DFT results

Task: estimate the LAK on r²SCAN geometries result for a Zn atom (bonded to 4 O; 2.92 Å from the defect) at interstitial H (charge -1; as a hydroxyl; nearest metals Zn at 2.5 Å, Zn at 2.6 Å, Zn at 2.7 Å, Zn at 2.8 Å and Zn at 2.9 Å) in gallium zinc oxide (amorphous, 1 Ga per 5 Zn) (remark: such values missed their lab check; a learned potential made the glass; metals trap two of the electrons, and in HSE06 such forms are almost never as stable as charge +1; includes a lasting rearrangement of the glass).
Answer: nuclear quadrupole coupling constant C_Q of ⁶⁷Zn 16.3 MHz

Task: estimate the LAK on r²SCAN geometries result for a Zn atom (bonded to 4 O; 3.38 Å from the defect) at an O vacancy (charge 0; the missing O was bonded to 1 Ga and 3 Zn; nearest metals Ga at 1.6 Å, Zn at 1.7 Å, Zn at 1.9 Å, Zn at 2.4 Å and Zn at 3.4 Å) in amorphous indium gallium zinc oxide with an atomic ratio of In:Ga:Zn = 2:1:3 (remark: such values missed their lab check; a learned potential made the glass).
Answer: nuclear quadrupole coupling constant C_Q of ⁶⁷Zn 14.6 MHz

Q: What does r2SCAN give for a Zn atom (neighbours O at 1.94, 1.97, 1.97 and 1.99 Å; nearest metal Zn at 2.76 Å; 2.33 Å from the defect) at interstitial H (charge +1; as a hydroxyl; nearest metals Zn at 2.3 Å, Zn at 2.3 Å, Zn at 2.6 Å, Zn at 2.6 Å and Zn at 2.7 Å) in indium zinc oxide (amorphous, 1 In per 5 Zn) (remark: such values missed their lab check; a learned potential made the glass)?
A: The nuclear quadrupole coupling constant C_Q of ⁶⁷Zn is 13.3 MHz and the EFG tensor asymmetry is 0.63.

Q: What does r2SCAN give for a Zn atom (bonded to 4 O at 1.96 to 1.99 Å) in amorphous indium gallium zinc oxide with an atomic ratio of In:Ga:Zn = 1:3:6 (no defects, quench #7) (remark: such values missed their lab check; a learned potential made the glass)?
A: The nuclear quadrupole coupling constant C_Q of ⁶⁷Zn is -11.8 MHz and the EFG tensor asymmetry is 0.69.

Q: What does r2SCAN give for a Zn atom (bonded to 4 O; 2.57 Å from the defect) at interstitial H (charge +1; as a hydroxyl; nearest metals Zn at 2.4 Å, Zn at 2.4 Å, Zn at 2.5 Å, Zn at 2.6 Å and In at 2.6 Å) in amorphous In-Zn oxide (In:Zn = 1:2) (remark: such values missed their lab check; a learned potential made the glass)?
A: The nuclear quadrupole coupling constant C_Q of ⁶⁷Zn is 29.9 MHz and the EFG tensor asymmetry is 0.45.

Q: What does LAK on r²SCAN geometries give for a Zn atom (bonded to 4 O; 1.88 Å from the defect) at an O vacancy (charge +2; the missing O was bonded to 2 Ga and 1 Zn; nearest metals Zn at 1.9 Å, Ga at 2.5 Å, Ga at 2.8 Å, Ga at 2.8 Å and Ga at 3.2 Å) in gallium zinc oxide (amorphous, 2 Ga per 1 Zn) (remark: such values missed their lab check; a learned potential made the glass)?
A: The nuclear quadrupole coupling constant C_Q of ⁶⁷Zn is 8.2 MHz.

Task: estimate the LAK on r²SCAN geometries result for a Zn atom (bonded to 5 O; 2.66 Å from the defect) at an O vacancy holding two H (charge 0; as two H on metals; the missing O was bonded to 2 Ga and 1 Zn; nearest metals Ga at 1.8 Å, Ga at 1.9 Å, Zn at 2.4 Å, Zn at 2.6 Å and Ga at 3.4 Å) in gallium zinc oxide (amorphous, 1 Ga per 1 Zn) (remark: such values missed their lab check; a learned potential made the glass; includes a lasting rearrangement of the glass).
Answer: nuclear quadrupole coupling constant C_Q of ⁶⁷Zn 23.6 MHz